Within PBE+U, Co<sub>2</sub>SeO<sub>4</sub>F<sub>2</sub> (space group C2/c) is found to have a formation energy of -1.6 eV per atom.